Calculated properties

According to DFT (PBEsol), a single Mo adatom on the Ru(0001) surface whose outermost layer is one-quarter Au (remark: not checked against measurements; the added element's arrangement is assumed) has a hopping diffusion barrier in the easiest direction of 1.829 eV and a barrier for exchange with a surface atom of 2.287 eV.
According to CCSD(T)//ωB97X-D3(BJ), the gas-phase dissociative electron attachment e⁻ + Cu(OAc) → Cu + OAc⁻ (remark: not checked against measurements) has a thermochemical threshold energy at 0 K of 0.44 eV.
According to r2SCAN meta-GGA, an O atom (bonded to 4 In; 3.08 Å from the defect) at interstitial H (charge -1; as H on metal; nearest metals In at 1.9 Å, In at 1.9 Å, Zn at 2.8 Å, Zn at 2.9 Å and In at 3.1 Å) in a-InZnO (In:Zn = 5:1) (remark: such values missed their lab check; a learned potential made the glass; usually not the lowest form at this charge; includes a lasting rearrangement of the glass) has a quadrupole coupling C_Q of ¹⁷O of 2.90 MHz and a field-gradient asymmetry η of 0.31.
At the transition-state theory on r²SCAN+rVV10 level, the reaction Cl* + H* → HCl(g) (recombinative desorption) at neighbouring atoms of two dimers in one row (Si-Cl and Si-H) on otherwise clean Si(001)-2×1 with one Sn atom in the nearest like top site not bonded to the site (in-plane supercell area 2.36 nm²) (remark: this method missed its lab check on barriers; a state with two lone dangling bonds may have a lower, spin-polarized form; the products lie above the transition state; the saddle may be that of another motion) shows a log10 of the rate constant of crossing the barrier in s⁻¹ (400 °C) of -3.7, a log10 of the rate constant of crossing the barrier in s⁻¹ (600 °C) of 0.5, a log10 of the rate constant of crossing the barrier in s⁻¹ (800 °C) of 3.2 and a log10 of the rate constant of crossing the barrier in s⁻¹ (1000 °C) of 5.0.